{"compound": "3R β-CuCNS", "space_group": "R3m", "system": "Co substituting for Cu, 25% Co", "method": "PBEsol+DMFT", "largest lasting moment of a d shell in the paramagnet [μB]": 1.849, "largest instantaneous moment of a d shell [μB]": 1.957}
{"compound": "Hf2CoCu3Al2", "space_group": "P3m1", "system": "neutral Al self-interstitial (Al_i), calculated in a cell of 32 atoms", "method": "HSEsol", "density of states within about 0.4 eV of the Fermi level [states/eV per atom]": 0.291}
{"compound": "W2MoSiC4", "space_group": "P3m1", "system": "C-site B (BC) (next to 3 Mo and 1 W), 1 out of 16", "method": "PBEsol+DMFT", "largest lasting moment of a d shell in the paramagnet [μB]": 0.153, "largest instantaneous moment of a d shell [μB]": 1.753}
{"compound": "ilmenite CdSnO3", "space_group": "R-3", "system": "neutral Cd antisite on the Sn site (CdSn), calculated in a cell of 40 atoms", "method": "AM05", "net spin moment of the cell [μB]": 1.999, "largest spin moment on one atom [μB]": 0.210}